First-principles data

| crystal | symmetry | case | functional | surface energy σ [J/m²] | experiment |
|---|---|---|---|---|---|
| Yb2OsIr(110) slab | Fm-3m, cubic | - | r²SCAN+rVV10 | 1.99 | - |
| ZnSe | P4/nmm | (001) surface | r²SCAN+rVV10 | 0.16 | ZnSe (F-43m): surface energy = 0.6 J/m² ((110) face, fracture energy, fracture experiments) |
| La3Sc2Ge3(001) slab | P4/mmm, tetragonal | - | DFT (r2SCAN) | 0.67 | - |
| Ra2Pd2AuTl(10-1) slab | Cm, monoclinic | - | DFT (r2SCAN) | 0.40 | - |